With LDA on r2SCAN+rVV10 geometries, we obtain for a free-standing (011) slab of nonpolar orthorhombic (Pbcn) HfO2 with 8 cation layers (indexed with a = 4.9 Å, b = 5.7 Å, c = 5.2 Å, coverage of 2 H2O per 38 Å² on each surface) (remark: the same calculation in r2SCAN+rVV10 missed its lab check) a surface energy (mean of both faces, relative to the crystal and free H2O at 0 K) of 0.23 J/m2 and a mean H2O uptake energy per molecule, relative to the adsorbate-free film (negative if downhill) of -1.952 eV.
Calculations on an O atom (bonded to 3 Ga; 3.93 Å from the defect) at an O vacancy holding one H (charge -1; as H on metal; the missing O was bonded to 1 Ga and 2 Zn; nearest metals Zn at 1.2 Å, Zn at 1.8 Å, Ga at 1.9 Å, Zn at 3.3 Å and Ga at 3.8 Å) in amorphous InGaZnO4 with a low mass density of 5.53 g cm⁻³ with r²SCAN (remark: not checked against measurements; a learned potential made the glass; it may ionize in a larger cell; metals trap two of the electrons, and in HSE06 such forms are almost never as stable as charge +1; without the cell's charged background, about 0.2 eV higher per unit of positive charge; with the core hole its sign may differ) yield an initial-state O 1s core-level binding energy shift relative to the O average in the defect-free film of -0.16 eV and an initial-state ΔBE(O 1s) vs. the same atom without the defect of -0.01 eV.
With r2SCAN + Landauer transport, we obtain for Ti at the [1-10] Σ19 (331) symmetric tilt GB in fcc Cu (substituted for Cu, areal solute concentration 0.9 atoms/nm²) (remark: this method missed its lab check on pure metals' clean boundaries; may not be converged) a change in specific resistance relative to the clean grain boundary of 0.136 fΩ m², a specific resistance of 0.391 fΩ m², a mean electron reflection probability of 31.1 % and a conductance per area from the Landauer formula of 0.7963 ×10¹⁵ S/m².
Calculations on defect complex V_O + 2 F near the heterointerface of an amorphous Al2O3 film on amorphous InGaZnO4 (distance from interface 1 into the amorphous InGaZnO4: 6.4 Å) with HSE06 (remark: one site in one model; the defect moves or rebonds away from this site; a lower structure may be missing; not checked against measurements) yield a binding energy (positive if bound) relative to 2 separate atoms of interstitial F 6.3 Å into the amorphous InGaZnO4, Fermi level at the VBM of amorphous InGaZnO4 of 0.91 eV and a binding energy of 2 F atoms relative to separate interstitials 6.3 Å into amorphous InGaZnO4 (positive if bound), Fermi level in the middle of the amorphous InGaZnO4 band gap of 0.91 eV.
Calculations on gaseous FeCp(SiH3)(CO)2 (name: dicarbonyl(cyclopentadienyl)(silyl)iron) with binary-encounter-Bethe (BEB) theory on G0W0 levels//ωB97X-D3(BJ) (remark: not checked against measurements) yield a total cross section for ionization by electron impact at 10 eV of 0.410 Å², a total cross section for ionization by electron impact at 12 eV of 1.38 Å², a total cross section for ionization by electron impact at 15 eV of 3.50 Å², a total cross section for ionization by electron impact at 20 eV of 8.42 Å², a total cross section for ionization by electron impact at 30 eV of 16.3 Å² and a total cross section for ionization by electron impact at 50 eV of 23.2 Å².
Calculations on the band of the bend of CH bonded to two C and Hf (mixed with the C-C stretch of CH bonded to two C and Hf; the 3rd highest in wavenumber of 5 such; 8 modes per cell) at the reacting site after the step O-Hf(C5H5)2Cl* + H2O → O-Hf(C5H5)2(OH)* + HCl (earlier: HfCp2Cl2 binds at O-H and loses Cl as HCl) on alpha-cristobalite SiO2 (101) surface carrying 4.9 × 10¹⁴ single silanols/cm² (in-plane cell area of 1.6 nm²) with PBEsol (remark: not checked against measurements; another conformer than in r2SCAN+rVV10; the product may have lower forms; rough, from few k-points) yield an infrared intensity per cell, sum of the two in-plane polarizations of 57 km/mol.
Calculations on an O atom (bonded to 2 Ga and 1 Zn; 3.62 Å from the defect) at an O vacancy (charge +2; the missing O was bonded to 2 In, 1 Ga and 1 Zn; nearest metals In at 2.3 Å, In at 2.3 Å, Ga at 2.3 Å, Zn at 2.4 Å and Ga at 3.6 Å) in amorphous 3:2:1 indium-gallium-zinc oxide with r²SCAN (remark: such values missed their lab check; a learned potential made the glass; includes a lasting rearrangement of the glass) yield an oxygen-17 quadrupolar coupling C_Q of 4.49 MHz and a quadrupolar asymmetry parameter ηQ of 0.41.
With LAK ΔSCF on r2SCAN geometries, we obtain for a Ga atom (with a share of the trapped electrons; neighbours O at 1.88, 1.89 and 1.96 Å; nearest metal Ga at 2.41 Å; 2.7 Å from the defect) at interstitial H (charge -1; as a hydroxyl; nearest metals Ga at 2.3 Å, Ga at 2.5 Å, Ga at 2.6 Å, Ga at 2.7 Å and Ga at 2.7 Å) in indium gallium oxide (amorphous, 1 In per 5 Ga) (remark: not checked against measurements; a learned potential made the glass; metals trap two of the electrons, and in HSE06 such forms are almost never as stable as charge +1; includes a lasting rearrangement of the glass; without the cell's charged background, about 0.2 eV higher per unit of positive charge) a Ga 2p chemical shift in binding energy, referenced to the average of all Ga sites in the defect-free film of -0.80 eV.
Calculations on a substitutional Pt atom in cubic diamond (carbon) (q = -2, S = 1, approx. C3v) with DD-PBE0 on HSE06 geometries (remark: the ground state is unsure) yield a total carbon spin population of 1.39 electrons and a total platinum spin population of 0.61 electrons.
Calculations on an ordered monolayer of the phosphonic acid C12H27O3P (R-PO(OH)2 → RPO3H* + H*, R = dodecyl, H* on a surface anion) on bare β-Ga2O3(010) (1.46 molecules per nm², 1 per cell) with rev-vdW-DF2 (remark: this kind of calculation missed its lab check; such changes were mostly too negative; protons moved, so the layer isn't quite the equation's product) yield a work function change upon coating (vacuum level shift, no band bending) of 0.20 eV.
Calculations on an F atom (bonded to 2 Cu of the surface) of reacted NF3 (split into NO (with O from the slab, with no bond to the surface) and 3 × F (on Cu)) on bare Cu2O(111) (coverage 0.81 per nm²) with r2SCAN ΔSCF on r2SCAN+rVV10 geometries (remark: not checked against measurements; another termination may be more stable; the surface is metastable, as it has a lower form; includes a rearrangement of the slab; other products may be lower; less sure, as electrons probably drifted into a level that the hole pulls down) yield a F 1s binding energy shift relative to F bonded to N in gas-phase NF3 of -7.17 eV and a final-state relaxation contribution to the F 1s chemical shift from fluorine bonded to nitrogen in the free NF3 molecule of -3.80 eV.
Calculations on an O atom (bonded to 2 Ga and 1 Zn; 3.33 Å from the defect) at an O vacancy (charge +2; the missing O was bonded to 3 Ga and 1 Zn; nearest metals Zn at 2.3 Å, Ga at 2.4 Å, Ga at 2.5 Å, Ga at 2.6 Å and Ga at 3.2 Å) in gallium zinc oxide (amorphous, 5 Ga per 1 Zn) with LAK on r2SCAN geometries (remark: such values missed their lab check; a learned potential made the glass; includes a lasting rearrangement of the glass) yield an oxygen-17 quadrupolar coupling C_Q of 5.00 MHz.
With r²SCAN, we obtain for a Ga vacancy near the HfO2/GaAs(110) interface (5.0 Å from interface 2 on the GaAs side, lower GaAs (110) abutting HfO2, 4×As coordination) (remark: one site in one model; the defect moves or rebonds away from this site; the same calculation in HSE06 missed its lab check) an effective correlation energy U (negative for negative-U behavior), charge state +2 of -0.53 eV and an effective correlation energy U (negative for negative-U behavior), charge state +1 of 1.08 eV.
With PBEsol on r2SCAN geometries, we obtain for vacancy-mediated Be diffusion in elemental rhodium (space group Fm-3m) (occupying the Rh lattice site, associated with a missing Rh atom) (remark: the same calculation in r2SCAN missed its lab check on differences between solutes) a diffusion activation energy at the equilibrium vacancy concentration of 3.51 eV and a Q at fixed vacancy concentration of 1.34 eV.
With rev-vdW-DF2, we obtain for the band of the Hf-O stretch of O bonded to Hf and Si (mixed with the motion of the slab's own bonds; Si-O stretch of O bonded to Hf and Si; one mode per cell) at the reacting site before the step O-H* + O-HfCl3* → (O)2HfCl2* + HCl (earlier: HfCl4 binds at O-H and loses Cl as HCl) on OH/H-terminated Si(100)-(2×1) (one of each per dimer, all OH on the same side of the dimer row) (in-plane cell area of 1.2 nm²) a harmonic frequency of 476 1/cm.
With r2SCAN on r2SCAN+rVV10 geometries, we obtain for a surface Ti atom (bonded to 8 Si, and to Cl of the adsorbate; 0.1 Å above the adsorbate-free surface's top heavy atom; one of 2 alike) beside intact adsorbed WCl5 on bare, unpassivated (001) surface of the C54 polymorph of TiSi2 (coverage 0.64 × 10¹⁴ cm⁻²) (remark: the thin slab distorts; the surface is metastable, as it has a lower form; at best metastable, as a reacted form is lower) a Ti Bader charge (ground state) of 1.31 e and a Bader charge of Ti with the core hole (hole charge included) of 0.92 e.
With RPBE//r2SCAN+rVV10, we obtain for a neutral Sn atom on Si's site in clean Si(001)-(2×1) under +3.0% biaxial strain (A = 2.51 nm² per surface cell) (remark: r2SCAN+rVV10 missed its lab check) an E(layer 6) − E(layer 9) of -0.04 eV.
Calculations on the complex formed by a Nb-for-Zr substitution and a Si-for-Zr substitution in monoclinic zirconium(IV) oxide (space group P21/c) (charge -1, spin 1, about C1 symmetry, nucleus: Si with 4 O at 1.65 to 1.69 Å, part of the defect, 3.6 Å from the atom with the most spin) with DD-PBE0 on HSE06 geometries yield a local spin population from Voronoi analysis of 0.008 electrons.
Calculations on an ordered monolayer of the carboxylic acid C5H10O2 (R-COOH → RCOO* + H*, R = butyl, H* on a surface anion) on clean rutile SnO2 (110) surface (packing density 3.11 molecules/nm², 2 per supercell) with optB88-vdW on rev-vdW-DF2 geometries (remark: this kind of calculation missed its lab check; sensitive to the slab's thickness; such changes were mostly too negative) yield a work function change upon coating (vacuum level shift, no band bending) of -1.77 eV.
With PBEsol ΔSCF on r2SCAN+rVV10 geometries, we obtain for a W atom (bonded to O and 4 Cl, and to O of the surface) of intact adsorbed WOCl4 on (2×2)-O_fcc/Ir(111) at θ_O = 0.25 (coverage 0.98 × 10¹⁴ cm⁻²) (remark: its lab check passed, but had no case like this; partly dissociated, with a bond stretched by over 18%; its calibration, in a metal, may not carry over; at best metastable, as a reacted form is lower; a bond of the surface opens; less sure for a transition metal in a compound) a W 4f7/2 core-level binding energy (CLBE, Fermi-level reference, aligned to one measured peak) of 33.28 eV.
With PBEsol on HSE06 geometries, we obtain for N on O's site next to interstitial H in hexagonal La2O3 (space group P-3m1) (charge -1, spin 1/2, on the O site with 6 La at a mean 2.73 Å, about C3v symmetry, nucleus: H with 1 N at 1.05 Å and 3 La at 2.38 Å, part of the defect and with the most spin) (remark: this charge is never the stable one) a ¹H isotropic hyperfine coupling constant of 8.69 MHz, a T(¹H) (A∥ = A_iso + 2T) of 8.11 MHz and a local spin population from Voronoi analysis of 0.159 electrons.
With HSE06 on r2SCAN+rVV10 geometries, we obtain for europium-doped o-HfO2 (Pbcn), dopant content 6.25% of cation sites, compensating oxygen-vacancy content 1.56% of oxygen sites (fully relaxed, single Hf30Eu2O63 SQS) (remark: not checked against measurements) a relative energy (polar Pca2_1 phase = 0) of 28.3 meV per formula unit.
With HSE06, we obtain for the complex formed by a F-for-O substitution and a La-for-Zr substitution in zirconium(IV) silicate (space group I41/amd) (charge -1, spin 1/2, about Cs symmetry, nucleus: O with 1 Si at 1.62 Å and 2 Zr at 2.06 to 2.35 Å, 2.35 Å from the atom with the most spin) (remark: this charge is never the stable one) a ¹⁷O HFC principal value Aii (lowest in magnitude) of -0.85 MHz, a ¹⁷O principal hyperfine coupling constant (middle by magnitude) of 2.05 MHz, a ¹⁷O A-tensor eigenvalue of largest magnitude of 2.35 MHz and a core spin-polarisation contribution to A_iso(¹⁷O) of 0.22 MHz.
With HSE06, we obtain for Pt in an interstitial position in In4AsP3 (space group P-43m) (alloy with ordered site occupancies) (remark: a lower state may be missing; this method missed its lab check) a highest thermodynamically stable charge state of 1 e and a lowest thermodynamically stable charge state of 0.00 e.
With r²SCAN, we obtain for an In atom (bonded to 5 O; 2.62 Å from the defect) at an O vacancy holding two H (charge +2; as one H on metal and a hydroxyl; the missing O was bonded to 3 In; nearest metals In at 1.9 Å, In at 2.2 Å, In at 2.7 Å, In at 3.1 Å and In at 3.3 Å) in indium zinc oxide (amorphous, 5 In per 1 Zn) (remark: such values missed their lab check, which had only other elements; a learned potential made the glass) a ¹¹⁵In quadrupole coupling C_Q (eQV_zz/h) of 253 MHz and a quadrupolar asymmetry parameter ηQ of 0.44.
With r2SCAN on r2SCAN+rVV10 geometries, we obtain for a C atom (in C10H31N5Ta, which has no bond to the surface; bonded to 3 H and N; one of 10 alike) of reacted Ta(NMe2)5 (turned into C10H31N5Ta (with H from the slab, with no bond to the surface)) on (0001)-oriented β-Si3N4 with surface concentrations of 6.0 × 10¹⁴ OH/cm² and 6.0 × 10¹⁴ NH/cm² (coverage 0.67 × 10¹⁴ cm⁻²) (remark: the surface is metastable, as it has a lower form; other products may be lower) a C Bader charge (ground state) of 0.34 e, a Bader charge of C with the core hole (hole charge included) of -0.75 e, a change in adsorbate Bader electron population from the ground state to the core-hole state (overestimates electron transfer) of 0.05 and a full span of initial-state C 1s XPS shifts within the set of like atoms (highest − lowest) of 0.80 eV.
Calculations on gallium at the Mo(110)//bcc Ta(110) coincidence interphase boundary (Mo-site substitution 1.3 Å from the interfacial plane, one impurity atom per 0.63 nm², supercell of 9:8 surface unit cells, 19.5° in-plane rotation, 1.1% and 1.1% strain applied to Ta) with r²SCAN (remark: not checked against measurements; an idealized interface, with no sites tried inside the Ta; an atom of the conductor has entered the other material) yield a segregation energy relative to a substitutional site in bulk Mo (negative = favorable segregation) of 0.06 eV.
With r2SCAN+rVV10, we obtain for F-covered GaAs(110) at a coverage of 22.2 F atoms/nm², starting from the clean surface (surface area of 1.35 nm² per cell) (remark: a rebuilt layer, which a real surface needn't reach; from a provisional projection) an average F–Ga ICOHP of added F bonded to 2 Ga of -4.41 eV and a ⟨ICOBI⟩(F–Ga), added F, CN_Ga = 2 of 0.39.
With r2SCAN on r2SCAN+rVV10 geometries, we obtain for a surface O atom (bonded to H and 2 Al, and to Al of the adsorbate; donating 2 H bonds to O; 0.1 Å below the adsorbate-free surface's top heavy atom) beside the adsorbed product of the step O-AlMe(OiPr)* + O3 → O-AlMe(OCMe2-OOOH)* (earlier: AlMe2(OiPr) monomer binds at O-H and loses Me as CH4) on hydroxylated α-Al2O3(0001) (15.3 bridging OH/nm²) (coverage 0.73 × 10¹⁴ cm⁻²) (remark: the product may have lower forms) an O Bader charge (ground state) of -1.54 e and a Bader charge of O with the core hole (hole charge included) of -1.11 e.
Calculations on Hg on Mg's site in MgO (space group Fm-3m) (charge -1, spin 1/2, about Oh symmetry, nucleus: Hg with 6 O at 2.36 Å, part of the defect and with the most spin) with DD-PBE0 on HSE06 geometries yield a local spin population from Voronoi analysis of 0.338 electrons.
With RPBE on rescaled r2SCAN geometries, we obtain for interstitial I diffusion in iridium(IV) oxide (space group P42/mnm) (remark: not checked against measurements; the small cell strains the interstitial, raising its energy; in at least one functional the barrier is too small to resolve; reaching this path from the most stable site may cost more) a classical migration barrier in the [001] direction (no zero-point correction) of 0.38 eV and an activation energy for migration parallel to [001] including r2SCAN zero-point energy of 0.37 eV.
Calculations on C on N's site next to a vacancy of B in BN (space group F-43m) (charge 0, spin 1, about C3v symmetry, nucleus: B with 3 N at 1.55 to 1.59 Å and 1 C at 1.56 Å, 3.04 Å from the atom with the most spin, mean of 3 alike) with HSE06 yield a CQ(¹¹B) of -1.09 MHz, an electric field gradient asymmetry parameter of 0.52, a local spin population from Voronoi analysis of 0.002 electrons, a Ns↑ − Ns↓ in the atom's PAW sphere of 0.001 electrons and a site-projected net spin of p character (PAW sphere) of 0.004 electrons.